At the PBEsol level, Ta on the Al site at the (112)[1-10] symmetric tilt grain boundary of θ-CuAl₂ (solute coverage 1.21 atoms/nm²) (remark: not checked against measurements; may include another fault beside the boundary; a lower structure may exist) shows a segregation energy from the same sort of site in bulk CuAl2 (negative if bound) (most stable site) of -0.51 eV.